Computed values

According to optB88-vdW//rev-vdW-DF2, Ti(CH2)(CH3)Cp2 adsorbed on Si/Ti-terminated Ti5Si3(0001) (remark: the same calculation in rev-vdW-DF2 missed its lab check; a bond is so stretched that an adsorbate may be little more than its pieces; the program warned about an electronic state; an adsorbate's ring lies on the surface, and has nearly left its metal) has a reaction energy of formation from solid titanium, gaseous CH4 and gaseous H2 of 9.13 eV. According to HISS, interstitial C near the SiO2/4H-SiC interfaces on both polar faces (model 3) (0.6 Å into the amorphous SiO2 from interface 2, the C face, (000-1), of 4H-SiC against SiO2, bonded to 1 C + 1 O at charge +2, bonded to 1 C + 1 H + 1 O + 1 Si at charge -2, Fermi level at the VBM of 4H-SiC, against graphite) (remark: one site in one model; includes a wider rearrangement of the stack; the defect moves or rebonds away from this site; not checked against measurements) has a formation energy of the defect with charge q = -2 of 9.23 eV. According to r2SCAN+rVV10//rev-vdW-DF2, B* on Mo(321) with 16.2 pre-adsorbed B* per nm² (slab area 1.11 × 10⁻¹⁴ cm² per cell) (remark: the same calculation in rev-vdW-DF2 missed its lab check on clean surfaces; the search may have missed a lower arrangement of the layer) has a reaction energy of formation from gaseous BH3 and gaseous H2 of -1.09 eV and a coverage-induced change in adsorption energy from the clean surface (positive if weaker) of 0.34 eV. At the r2SCAN+rVV10//rev-vdW-DF2 level, Hf(CH3O)(MeCp)2N adsorbed on Hf/N-terminated HfN(100) (remark: the same calculation in rev-vdW-DF2 missed its lab check) shows a formation energy relative to Hf(s), CH4(g), H2O(g), NH3(g) and H2(g) of 8.69 eV. At the RPBE//rev-vdW-DF2 level, atomic H adsorbed on Rh(211) precovered with 5.6 CO per nm² (1.07 nm² cell) (remark: the same calculation in rev-vdW-DF2 missed its lab check on clean surfaces) shows a formation energy relative to H2(g) of -0.15 eV and a coverage-induced change in adsorption energy from the clean surface (positive if weaker) of 0.28 eV. According to r2SCAN+rVV10//rev-vdW-DF2, O adatom on Ru(0001) precovered with 1.3 hexafluoroacetylacetonate per nm² (1.59 nm² cell, hfac: hexafluoroacetylacetonate) (remark: the same calculation in rev-vdW-DF2 missed its lab check on clean surfaces) has a reaction energy of formation from gaseous H2O and gaseous H2 of -0.77 eV. At the HISS level, an Al vacancy near the SiO2/polar-Al0.25Ga0.75N interfaces (3.1 Å into the Al0.25Ga0.75N from interface 1, the metal face, (0001), of Al0.25Ga0.75N against SiO2, at a site bonded to 4 N, Fermi level at the VBM of Al0.25Ga0.75N, against fcc Al) (remark: one site in one model; includes a wider rearrangement of the stack; not converged with the cell's size; a hybrid's energy for a metal is a doubtful reference; not checked against measurements) shows a formation energy of the defect with charge q = -3 of 15.85 eV. According to optB88-vdW//rev-vdW-DF2, CH3CHCH2N(CH3)CH3 adsorbed on the (010) surface of NiSi with mixed Ni/Si termination (lattice parameters b < a < c) (remark: the same calculation in rev-vdW-DF2 missed its lab check) has a ΔEf (vs. CH4(g), NH3(g), H2(g)) of 2.33 eV. According to HISS, an H interstitial near where Al2SiO5 meets the (0001) face of GaN (1.8 Å into the GaN from interface 1, the Ga face, (0001), of GaN against Al2SiO5, bonded to 1 N at charge +1, bonded to 1 Ga at charge -1, Fermi level at the VBM of GaN, against H2 molecules) (remark: one site in one model; its depth differs with its charge; not checked against measurements) has a formation energy of the defect with charge q = -1 of 4.67 eV. According to DFT (r2SCAN), oxygen interstitial defect in a-In-Ga-O, In/Ga = 3/1 (at a site where it sits at charge 0 as a peroxide ion, one O bonded to In at 2.11 and 2.13 Å, the other O to In at 2.12 Å and Ga at 2.14 Å, EF at the CBM, referenced to ½O2) (remark: a learned potential made the glass; not checked against measurements, and a related check on crystals missed; a single hole may be bound too weakly; one site in one model; includes a lasting rearrangement of the glass) has a formation energy at charge -1 of 0.36 eV. According to hybrid DFT (HSE06), V_As defect in the interface region of HfO2 on GaAs(110) (5.0 Å into the GaAs from interface 1, the upper (110) face of GaAs against HfO2, at a site bonded to 4 Ga, Fermi level at the VBM of GaAs, against grey As) (remark: one site in one model; not checked against measurements) has a formation energy of the defect with charge q = +3 of 2.98 eV, a formation energy of the defect with charge q = +2 of 3.09 eV, a formation energy of the defect with charge q = +1 of 2.78 eV, a formation energy of the defect with charge q = 0 of 3.58 eV and a formation energy of the defect with charge q = -1 of 4.29 eV. According to rev-vdW-DF2, CCCC(CF3)O on the Al/Cu-terminated (101) facet of the θ phase of CuAl2 (remark: this method missed its lab check; the surface itself rearranges) has a formation energy ΔEf with respect to gaseous CH4, H2O, HF and H2 of 8.81 eV. According to optB88-vdW//rev-vdW-DF2, atomic H adsorbed on Ni-terminated δ-Ni2Si(100) (axes b < a < c) precovered with 5.7 I per nm² (slab area 1.05 × 10⁻¹⁴ cm² per cell) (remark: the same calculation in rev-vdW-DF2 missed its lab check on clean surfaces) has a formation energy relative to H2(g) of -0.12 eV and a coverage-induced change in adsorption energy from the clean surface (positive if weaker) of 0.10 eV. At the hybrid DFT (HSE06) level, missing oxygen atom in amorphous In-W oxide with an In-to-W atomic ratio of 14:1 (averaged over 6 sites with 3 In neighbours around the O site, EF at the CBM, relative to ½O2) (remark: a learned potential made the glass; not checked against measurements; single trapped electrons weren't searched, and may be lower in hybrids) shows a formation energy at charge +2 of 2.13 eV. At the rev-vdW-DF2 level, RhCl adsorbed on Si-terminated MnP-structured RhSi(011) (b < a < c) precovered with 15.2 Si nm⁻² (slab area 1.58 × 10⁻¹⁴ cm² per cell) (remark: this method missed its lab check on clean surfaces; the surface itself rearranges) shows a reaction energy of formation from solid rhodium, gaseous HCl and gaseous H2 of -1.76 eV. According to DFT (r2SCAN), an O vacancy near the interface of orthorhombic Hf0.5Zr0.5O2(100) on amorphous Al2O3 (2.1 Å into the orthorhombic Hf0.5Zr0.5O2 from interface 2, at a site bonded to 1 Hf + 2 Zr, Fermi level at the VBM of orthorhombic Hf0.5Zr0.5O2, against O2 molecules) (remark: one site in one model; not checked against measurements) has a formation energy of the defect with charge q = +2 of 0.46 eV, a formation energy of the defect with charge q = +1 of 3.17 eV, a formation energy of the defect with charge q = 0 of 6.36 eV, a formation energy of the defect with charge q = -1 of 10.64 eV and a formation energy of the defect with charge q = -2 of 14.90 eV. According to rev-vdW-DF2, HCO adsorbed on a (111) iridium surface already carrying 1.9 ethylcyclopentadienyl ligands per square nanometer (slab area 1.61 × 10⁻¹⁴ cm² per cell) (remark: this method missed its lab check on clean surfaces) has a ΔEf (vs. CH4(g), H2O(g), H2(g)) of 1.25 eV. According to optB88-vdW//rev-vdW-DF2, CCHCHCHCC adsorbed on the Pt(111) surface (remark: the same calculation in rev-vdW-DF2 missed its lab check) has a reaction energy of formation from gaseous CH4 and gaseous H2 of 6.96 eV. According to hybrid DFT (HSE06), oxygen vacancy near the a-Y2O3/a-SiO2 interface (1.7 Å into the amorphous Y2O3 from interface 1, site bonded to 4 Y, EF at the VBM of amorphous Y2O3, vs. O2 molecules) (remark: one site in one model; not checked against measurements) has a formation energy of the defect with charge q = +1 of 2.47 eV and a formation energy of the defect with charge q = 0 of 6.35 eV. At the hybrid DFT (HSE06) level, V_As defect in the interface region of Al2O3 on In0.5Ga0.5As(110) (7.1 Å into the In0.5Ga0.5As from interface 1, the upper (110) face of In0.5Ga0.5As against Al2O3, at a site bonded to 2 Ga + 2 In, Fermi level at the VBM of In0.5Ga0.5As, against grey As) (remark: one site in one model; not checked against measurements) shows a formation energy of the defect with charge q = +1 of 2.15 eV, a formation energy of the defect with charge q = 0 of 2.89 eV and a formation energy of the defect with charge q = -1 of 3.34 eV. At the DFT (r2SCAN) level, interstitial H near the interface of SiO2 on Si(001) (model 2) (0.1 Å into the Si from interface 1, bonded to 2 Si at charge +1, bonded to 1 Si at charge -1, Fermi level at the VBM of Si, against H2 molecules) (remark: one site in one model; includes a wider rearrangement of the stack; its rebonding leaves an atom further out short of a bond; not checked against measurements) shows a formation energy of the defect with charge q = 0 of 1.24 eV and a formation energy of the defect with charge q = -1 of 1.68 eV. At the hybrid DFT (HSE06) level, Ga replacing Hf near the interface of an amorphous HfO2 layer on amorphous InGaZn4O7 (6.0 Å into the amorphous HfO2 from interface 2, at a site bonded to 6 O, Fermi level at the VBM of amorphous InGaZn4O7, against α-Ga and hcp Hf) (remark: one site in one model; a charge may be bound only by the small cell; a hybrid's energy for a metal is a doubtful reference; not checked against measurements) shows a formation energy of the defect with charge q = 0 of 7.08 eV. At the DFT (r2SCAN) level, H interstitial adjacent to the In-terminated InAs(001)/Al2O3 interface (2.0 Å into the InAs from interface 2, the lower cation-terminated (001) face of InAs against Al2O3, bonded to 1 As at charge +1, bonded to 1 In at charge -1, Fermi level at the VBM of InAs, against H2 molecules) (remark: one site in one model; includes a wider rearrangement of the stack; not converged with the cell's size; not checked against measurements) shows a formation energy of the defect with charge q = +1 of -0.35 eV. According to optB88-vdW//rev-vdW-DF2, Al(N(CH3)2)(dmap) adsorbed on Al-terminated NiAl(100) (dmap: 1-dimethylamino-2-propoxide) (remark: the same calculation in rev-vdW-DF2 missed its lab check) has a formation energy relative to Al(s), CH4(g), H2O(g), NH3(g) and H2(g) of 1.72 eV. At the DD-PBE0 level, an O vacancy in amorphous In-Sn-Zn oxide (In:Sn:Zn = 4:1:1) (mean over sites, Fermi level at the conduction band minimum, against ½O2) (remark: a learned potential made the glass; not checked against measurements; some of its traps are shallow in r2SCAN, and may ionise in a larger cell; at some sites another trap is over 1 eV lower) shows a formation energy at charge 0 of 3.23 eV. According to HISS, interstitial H near the interface of amorphous Al2O3 on monolayer MoS2 (2.4 Å into the amorphous Al2O3 from interface 1, bonded to 1 O at charge +1, bonded to 1 H at charge -1, Fermi level at the VBM of monolayer MoS2, against H2 molecules) (remark: one site in one model; not checked against measurements) has a formation energy of the defect with charge q = 0 of 2.32 eV. At the DD-PBE0 level, O interstitial in amorphous In-Ga-Zn-O (In:Ga:Zn = 2:1:1) (at a site where it rests at charge 0 as a peroxide ion, with O bonded to In at 2.18 Å, Ga at 2.19 Å, In at 2.24 Å, and O bonded to In at 2.11 Å, Fermi level at the conduction band minimum, against ½O2) (remark: a learned potential made the glass; not checked against measurements, and a related check on crystals missed; a single hole may be bound too weakly; one site in one model; a lower form of another sort isn't counted) shows a formation energy at charge -1 of 0.43 eV. According to RPBE//rev-vdW-DF2, C2H5 adsorbed on Al-terminated Al3Ta(110) precovered with 4.3 C2H5 per nm² (1.4 nm² cell) (remark: the same calculation in rev-vdW-DF2 missed its lab check on clean surfaces) has a reaction energy of formation from gaseous CH4 and gaseous H2 of 2.54 eV and a coverage-induced change in adsorption energy from the clean surface (positive if weaker) of 1.04 eV. According to HISS, hydrogen interstitial close to the amorphous ZrO2/amorphous Al2O3 interface (1.6 Å from interface 2 in a-ZrO2, bonded to 1 O for q = +1 and to 2 Zr for q = -1, EF at the VBM of a-ZrO2, relative to H2 molecules) (remark: one site in one model; the H stays a proton, with its electrons on the stack's own atoms; not checked against measurements) has a formation energy of the defect with charge q = 0 of 1.92 eV. According to r2SCAN+rVV10//rev-vdW-DF2, atomic Si adsorbed on Ru/Si-terminated CsCl-type RuSi(110) precovered with 14.4 Si per nm² (slab area 0.97 × 10⁻¹⁴ cm² per cell) (remark: the same calculation in rev-vdW-DF2 missed its lab check on clean surfaces; the surface itself rearranges; an adsorbed state may be short-lived) has a reaction energy of formation from gaseous SiH4 and gaseous H2 of 0.27 eV and a coverage-induced change in adsorption energy from the clean surface (positive if weaker) of 0.19 eV. According to RPBE//rev-vdW-DF2, TaBr adsorbed on Si-terminated TaSi2(10-12) precovered with 3.9 Cl per nm² (1.53 nm² cell) (remark: the same calculation in rev-vdW-DF2 missed its lab check on clean surfaces; the layer rearranges into a higher form than its reference, and a lower one may exist) has a reaction energy of formation from solid tantalum, gaseous HBr and gaseous H2 of -1.62 eV and a coverage-induced change in adsorption energy from the clean surface (positive if weaker) of 0.06 eV. According to rev-vdW-DF2, Cp adsorbed on Si-terminated HfSi(210) (axes b < c < a) (remark: this method missed its lab check) has a reaction energy of formation from gaseous CH4 and gaseous H2 of 4.41 eV.